HSE06+D3 run on magnesium tin oxide MgSnO2 (space group I4mm) (remark: without LO-TO splitting) finished: highest phonon wavenumber at q = 0 (without LO–TO splitting) = 592 1/cm
rVV10 run on ScI3 (space group R-3), -3% biaxial strain in the (0001) plane (remark: without LO-TO splitting) finished: highest phonon wavenumber at q = 0 (without LO–TO splitting) = 254 1/cm
PET-MAD-S 1.6 (machine-learned potential) run on La4Se5S (space group Pm) (remark: without LO-TO splitting) finished: highest phonon wavenumber at q = 0 (without LO–TO splitting) = 267 1/cm
GGA-PBEsol run on Li4OI2 (space group I4/mmm) (remark: doubtful: two programs disagree under PBEsol; without LO-TO splitting) finished: highest phonon wavenumber at q = 0 (without LO–TO splitting) = 568 1/cm
GGA-PBEsol run on MgCd5S4Te2 (space group P1) (remark: without LO-TO splitting) finished: highest phonon wavenumber at q = 0 (without LO–TO splitting) = 331 1/cm
GGA-PBEsol run on MgZrIrCo intermetallic (space group F-43m), (110) in-plane biaxial strain of +1.5% (remark: without LO-TO splitting) finished: highest phonon wavenumber at q = 0 (without LO–TO splitting) = 318 1/cm
MACE-MPA-0 (machine-learned potential) run on HfPtSi (space group F-43m) (remark: without LO-TO splitting) finished: highest phonon wavenumber at q = 0 (without LO–TO splitting) = 274 1/cm
HSE12 run on Hg7Sn intermetallic (space group Fm-3m) (remark: without LO-TO splitting) finished: highest phonon wavenumber at q = 0 (without LO–TO splitting) = 88 1/cm
GGA-PBEsol run on Ba2PCl (space group R-3m) (remark: without LO-TO splitting) finished: highest phonon wavenumber at q = 0 (without LO–TO splitting) = 223 1/cm
r²SCAN run on NiPt (space group Pm-3m) (remark: without LO-TO splitting) finished: highest phonon wavenumber at q = 0 (without LO–TO splitting) = 214 1/cm
PET-OMAD-S (machine-learned potential) run on MgZnAl intermetallic (space group P-62m) (remark: without LO-TO splitting) finished: highest phonon wavenumber at q = 0 (without LO–TO splitting) = 299 1/cm
HSE03 run on Mg6GaSn intermetallic (space group P4/mmm) (remark: without LO-TO splitting) finished: highest phonon wavenumber at q = 0 (without LO–TO splitting) = 255 1/cm